Computed values

Q: What does DFT (PBEsol) give for C2Mn2Nb (P-3)?
A: The maximum local moment m_max is 0.54 μ_B, the magnetisation μ_0M is 0.24 T, the abs(P(E_F)) is 73 % and the E(lowest non-FM order) − E(FM) is 6 meV per magnetic atom.

Q: What does r2SCAN+U give for CoLa2O6Sr (Cmc2_1)?
A: The maximum local moment m_max is 2.98 μ_B, the magnetisation μ_0M is 0.00 T and the E(lowest non-FM order) − E(FM) is -1 meV per magnetic atom.